{"compound": "ScBi2S4Cl", "space_group": "C2/m", "method": "GGA-PBEsol", "remark": "doubtful: it relaxed to a cell whose proportions differ from the given one's by over 8%; without LO-TO splitting", "ω_max(Γ) [cm-1]": 303}